Simulation summary

formula & functional & remark & fractional contribution of the additive to the nitride etch rate & oxide TS energy (with additive) [eV] & log10 of the nitride etch rate in nm/min & log₁₀(selectivity for nitride) \\
\hline
HF with TFA additive at 280 °C, 15000 Pa & PBE-D3 & the pressure is the additive's, beside 1,000 Pa of HF & 0.86 & 0.03 & 0.50 & 3.49 \\